DFT results

| crystal | space group | case | theory | remark | vacuum work function [eV] | experiment |
|---|---|---|---|---|---|---|
| tetragonal VMn2Al5 | I4/mmm | (100) slab, film 3.8 angstroms in thickness | DFT-PBEsol | doubtful | 4.49 | - |
| MgScZn3 | Cmcm | (001) surface, 8.7 Å film | DFT-HSE06 | - | 4.22 | - |
| Pd2Te3 | - | (10-10) surface slab, approximately 11 Å thick | DFT-r2SCAN | - | 4.77 | - |
| trigonal ordered CaCu2Si0.5Ge0.5 | P-3m1 | (10-10) slab, film 3.5 angstroms in thickness | DFT-r2SCAN | doubtful | 3.39 | - |
| rhombohedral ordered Hf0.5Ti0.5VN2 | R3m | (11-20) slab, film 7.5 angstroms in thickness | r2SCAN+SOC | - | 3.34 | - |
| Mg5In6Ga | Immm | (001) surface, 13.5 Å film | DFT-HSE06 | - | 4.00 | - |
| tetragonal Zr2NbBi | P4/mmm | (110) slab, film 15.5 angstroms in thickness | DFT-PBEsol | - | 4.14 | - |
| hexagonal Ba2Au6Ge3 | P-62m | (10-10) slab, film 20.5 angstroms in thickness | DFT-HSE06 | - | 3.17 | - |
| rhombohedral Ti3Rh4Au | R-3m | (10-10) slab, film 6.3 angstroms in thickness | v2-sregTM | - | 4.15 | - |
| tetragonal Ti4SiBi2 | I4/mcm | (101) slab, film 11.1 angstroms in thickness | r2SCAN+SOC | - | 3.76 | - |
| Ti2Pt2In | P4/mbm | (100) surface, 7.4 Å film | DFT-PBEsol | - | 4.23 | - |
| Ti3AlO | Cmcm | (110) surface, 5.8 Å film | r2SCAN+D3(BJ) | - | 3.57 | - |
| Ti6Co5Cu | Immm | (001) surface, 12.5 Å film | DFT-PBEsol | - | 4.11 | - |
| NbS2 | - | V substituting for Nb in a sheet, 1 in 12 | DFT-PBEsol | - | 5.40 | - |
| A15 Fe | - | (001) slab, film 11.6 angstroms in thickness | BEEF-vdW | - | 4.18 | Fe (bcc, Im-3m): work function = 4.68 eV (single crystal, (001) face) |
| monoclinic HfZrCoAs | P21/m | (100) slab, film 9.9 angstroms in thickness | DFT-HSE06 | - | 3.94 | - |
| Ru2Rh2NiAl5 | - | (110) surface slab, roughly 8 Å in thickness, outermost Ru sites occupied by Pt | DFT (LDA) | - | 4.96 | - |
| cubic V2MoCr | Fm-3m | (110) slab, film 10.5 angstroms in thickness | DFT-HSE06 | - | 4.75 | - |
| Sc4PtCu2Al | R-3m | (11-20) surface, 11.5 Å film | DFT-r2SCAN | - | 3.69 | - |
| TaNiSi | P-62m | (10-10) surface, 21.2 Å film | DFT-PBEsol | - | 4.02 | - |
| rhombohedral PtAg | R-3m | (10-11) slab, film 9.6 angstroms in thickness | r2SCAN+SOC | - | 4.74 | - |
| SrRhZn | Pnma | (110) surface, 7.7 Å film | DFT-HSE06 | - | 2.75 | - |
| Hf2Si | I4/mcm | (100) surface, 6.5 Å film | DFT-HSE06 | - | 2.76 | - |
| Ti3Pt2NiSi3 | Imm2 | (100) surface, 8.1 Å film | BEEF-vdW | - | 4.30 | - |